formula	symmetry	system	theory	result
SnPbSeS	Pmm2, #25	(100) in-plane biaxial strain of +3%	r2SCAN	longest Sn–X distance (X = first-shell neighbor) 3.421 Å; ε⊥ (normal to the (100) plane) -1.748 %
SnSi2	Imma	-	r2SCAN	longest Sn–X distance (X = first-shell neighbor) 2.754 Å
stannous bromide	C2/m, #12	P = 2 GPa	r²SCAN+rVV10	longest Sn–X distance (X = first-shell neighbor) 2.999 Å; ΔV/V -7.093 %
SnHgAg2S3Se	Cm, #8	-1% strain applied along the [010] axis	r2SCAN	longest Sn–X distance (X = first-shell neighbor) 2.553 Å; mean lateral strain ε_lat 0.342 %
SnWO4	Pnna, #52	(001) in-plane biaxial strain of +0.5%	HSE06	longest Sn–X distance (X = first-shell neighbor) 2.386 Å; ε⊥ (normal to the (001) plane) -0.375 %
SnSi6C	Pm	-1.5% biaxial strain in the (100) plane	r2SCAN	longest Sn–X distance (X = first-shell neighbor) 2.583 Å; ε⊥ (normal to the (100) plane) 0.461 %
Sn2GeSi	Pmm2, #25	(001) in-plane biaxial strain of -0.75%	r2SCAN	longest Sn–X distance (X = first-shell neighbor) 2.769 Å; ε⊥ (normal to the (001) plane) 0.605 %
SnGe4Si	Imm2	at 4.5 GPa	HSE06	longest Sn–X distance (X = first-shell neighbor) 2.556 Å; ΔV/V -5.542 %
dicopper tin trisulfide	Cc, #9	P = 3 GPa	PBEsol	longest Sn–X distance (X = first-shell neighbor) 2.493 Å; ΔV/V -3.439 %
orthorhombic tin(II) sulfide	Pnma, #62	-	r2SCAN	longest Sn–X distance (X = first-shell neighbor) 2.643 Å
PbSnGe4S2Te4	Cm, #8	(001) in-plane biaxial strain of -1.5%	HSE06	longest Sn–X distance (X = first-shell neighbor) 2.684 Å; ε⊥ (normal to the (001) plane) 1.575 %
Sn2Cd2AsSb3	C2, #5	-1.5% strain applied along the [100] axis	r2SCAN	longest Sn–X distance (X = first-shell neighbor) 2.837 Å; mean lateral strain ε_lat 0.480 %
In2SnBi2	C2/m	+1% biaxial strain in the (100) plane	r2SCAN	longest Sn–X distance (X = first-shell neighbor) 3.894 Å; ε⊥ (normal to the (100) plane) -1.207 %
SnCu10Ge	C2/m, #12	P = 3 GPa	r2SCAN	longest Sn–X distance (X = first-shell neighbor) 2.677 Å; ΔV/V -1.975 %
SnCdCu2S2Te2	Fmm2, #42	-	r2SCAN	longest Sn–X distance (X = first-shell neighbor) 2.746 Å
SnSi3	Cmcm, #63	-	r2SCAN	longest Sn–X distance (X = first-shell neighbor) 2.677 Å
SnCdCu2Se3Te	Cm, #8	(010) in-plane biaxial strain of -1.5%	r2SCAN	longest Sn–X distance (X = first-shell neighbor) 2.748 Å; ε⊥ (normal to the (010) plane) 1.362 %
Sn2PtCdO6	Cmmm, #65	P = 3 GPa	r2SCAN	longest Sn–X distance (X = first-shell neighbor) 2.075 Å; ΔV/V -1.599 %